Simulation summary

theta-alumina, V_Al-mediated Zn_Al diffusion, path: the lowest for long-range travel along one line, charge -4 by r2SCAN meta-GGA (remark: the pair may not be bound; not checked against measurements) -> migration energy barrier 2.23 eV
interstitial Cl near the Si(001)/Si4O5N2 interface, 0.1 Å into the Si from interface 2, bonded to 1 Si at charge +1, bonded to 1 Si at charge -1, Fermi level at the VBM of Si, against Cl2 molecules by HSE06 hybrid DFT (remark: one site in one model; includes a wider rearrangement of the stack; the defect moves or rebonds away from this site; not converged with the cell's size; not checked against measurements) -> E_form(q = -1) 1.14 eV
cubic Y2O3 (Ia-3), Ca on Y's site next to N on O's site, charge +1, spin 1/2, on the Y site with 6 O at a mean 2.28 Å, about C1 symmetry, nucleus: Y with 6 O at 2.18 to 2.52 Å, 3.36 Å from the atom with the most spin by DD-PBE0 on HSE06 geometries (remark: the isotropic part lacks core polarization) -> isotropic part of the ⁸⁹Y hyperfine tensor -5.44 MHz, A_dip(⁸⁹Y) (A∥ = A_iso + 2A_dip) -0.87 MHz
α-cristobalite SiO2(101) with 4.9 Q³ silanols/nm², F atom (in HF, which has no bond to the surface; bonded to H; accepting 2 H bonds from O, donating an H bond to O) of reacted atomic F (turned into HF (with H from the slab, with no bond to the surface)), coverage 0.61 per nm² by r2SCAN on r2SCAN+rVV10 geometries (remark: other products may be lower) -> ground-state partial charge on F from Bader analysis -0.81 e
diffusion of the pair of substitutional S and a vacancy on Ni sites along the coincidence interface of NiAl(110) with Ru(0001), matched at 8:15 surface cells, rotated by 30°, Ru strained by -0.2% and -2.2% by r2SCAN meta-GGA (remark: this method missed its lab check; an idealized interface; a path might leave an antisite behind; may depend on the cell's width; a lower path may exist) -> barrier height for diffusive migration along [1-10] 3.04 eV, lowest-direction migration energy relative to bulk 0.16 eV, migration barrier in the easiest direction minus the bulk's, plus the segregation energy -2.24 eV
inward hopping of O at the Cu (111) facet, the most weakly bound atom of an adsorbed layer of 9.9 O atoms/nm² (5 per cell), with the others left on the surface, from its most stable site on the surface to that up to 2.15 Å deep by rev-vdW-DF2 (remark: not checked against measurements; the layer reconstructs the surface, and other reconstructions may be lower; metastable, as a structure with a displaced host atom lies over 1 eV lower; a whole plane shifted sideways, so it may depend on the slab's size; the highest saddle was missed, so the barrier is only a lower bound; a lower minimum on the outer side makes the barrier from there higher; the saddle leads to a state with a displaced host atom) -> kinetic prefactor (300 °C) 6e+12 s⁻¹
amorphous In-Ga oxide (In:Ga = 2:1), In atom (bonded to 6 O; 3.55 Å from the defect) at interstitial H (charge -1; as H on metal; nearest metals Ga at 1.6 Å, In at 2.3 Å, In at 2.9 Å, In at 3.5 Å and In at 3.6 Å) by r2SCAN meta-GGA (remark: such values missed their lab check, which had only other elements; a learned potential made the glass; usually not the lowest form at this charge; includes a lasting rearrangement of the glass; the sign means little, as η is near 1) -> ¹¹⁵In quadrupolar coupling constant C_Q 196 MHz, η (EFG) 0.99
the third transition state in the aqueous cleavage of the Si-N bond of Si(NH2)(OH)2-NHSiH3 (a cluster model of silicon nitride) by H2PO4⁻, 3 further explicit waters, etchant at 1 mol/L, associative path; at this point: Si-N breaks by ωB97M-V/SMD//B3LYP-D4 -> Si-N Wiberg bond order (bond to the leaving group) 0.17, net atomic charge of the silicon centre from intrinsic atomic orbitals 1.89 e, IAO charge on the leaving N -1.00 e
diamond cubic Si (Fd-3m), interstitial Ru, net spin 1 μB at charge +1 and 2 μB at charge 0 by HISS -> total mass-weighted distortion ΔQ (+1/0) 0.75 amu^½ Å, max. atomic displacement, +1/0 0.04 Å
AlAs (aluminum arsenide) (F-43m), knocked-on aluminum atom, bonded to 4 As, 144-atom cell at 0 K, kicked along [0.34 0.92 -1], 49° from pointing at a bonded neighbour, on a line that passes 1.0 Å from the Al atom 3.9 Å ahead by r2SCAN molecular dynamics (remark: not checked against measurements) -> total formation energy of the relaxed defects left by a recoil of 9.95 eV 5.43 eV
hydroxylated (001) surface of monoclinic ZrO2 with 7.5 bridging OH groups per nm², gain peak (mostly the O-H stretch of hydrogen-bonded OH bonded to two Zr; the lower in wavenumber of 2 such) in the infrared difference spectrum (after less before, reacting groups only, field normal to the surface, 20 cm-1 line width) of the step O-H* + MoO2Cl2 → O-MoO2Cl* + HCl, 1.1 nm² cell by r2SCAN+rVV10 (remark: not checked against measurements; the product may have lower forms) -> height-matched single-line IR intensity gained per simulation cell 2.1 km/mol
amorphous InGaZnO4 (cooled at 3 K/ps), O atom (bonded to 3 In; 3.23 Å from the defect) at interstitial H (charge +1; as a hydroxyl; nearest metals Ga at 2.4 Å, Zn at 2.5 Å, In at 2.6 Å, In at 3.1 Å and Zn at 3.1 Å) by r2SCAN meta-GGA (remark: such values missed their lab check; a learned potential made the glass) -> nuclear quadrupole coupling constant C_Q of ¹⁷O 4.66 MHz, η (EFG) 0.50
amorphous multicomponent oxide with In, Ga and Zn cations in a mole ratio of 3:1:2, Zn atom (neighbours O at 1.91, 1.91 and 2.01 Å; H at 1.70 Å; nearest metal In at 2.97 Å; 1.7 Å from the defect) at interstitial H (charge -1; as H on metal; nearest metals Zn at 1.7 Å, In at 1.9 Å, In at 2.2 Å, In at 2.8 Å and In at 3.2 Å) by r2SCAN ΔSCF (remark: not checked against measurements; a learned potential made the glass; usually not the lowest form at this charge; without the cell's charged background, about 0.2 eV higher per unit of positive charge) -> Zn 2p chemical shift in binding energy, referenced to the average of all Zn sites in the defect-free film 0.24 eV
amorphous multicomponent oxide with In, Ga and Zn cations in a mole ratio of 1:4:1, O atom (bonded to 1 In and 2 Ga at 1.83 to 2.20 Å), defect-free, quenched sample 3 by r2SCAN with semicore states (remark: such values missed their lab check; a learned potential made the glass) -> nuclear quadrupole coupling constant C_Q of ¹⁷O 5.88 MHz
zincblende indium phosphide, phosphorus–phosphorus defect pair (PIn–PIn), charge +1, spin 1/2, about C1 symmetry, nucleus: P with 3 P at 2.24 to 2.27 Å, part of the defect, 5.02 Å from the atom with the most spin by r2SCAN on HSE06 geometries (remark: this charge is never the stable one) -> integrated spin magnetization in the atom's Voronoi volume 0.004 electrons
reaction Ni(EtCp)2* + H* → Ni(EtCp)* + EtCpH* on Al-terminated Ni2Al3(10-11), EtCpH: 1-ethylcyclopentadiene by harmonic transition-state theory on RPBE//rev-vdW-DF2 (remark: the path may rise further; only an estimate, as no saddle converged) -> log10 of the forward rate constant in site⁻¹ s⁻¹ at 200 °C and unit coverages 0.5, log10 of the forward rate constant in site⁻¹ s⁻¹ at 300 °C and unit coverages 2.6, log10 of the forward rate constant in site⁻¹ s⁻¹ at 400 °C and unit coverages 4.1, log10 of the reverse rate coefficient in s⁻¹ per surface site at 300 °C, for unit coverages of the reacting species -18.0